compound  space group  functional  mean distance from the Cd site to its 9 nearest neighbours [Å]
Ir4Cd4AlB (iridium cadmium aluminum boride)  C2/m, no. 12  r2SCAN  2.935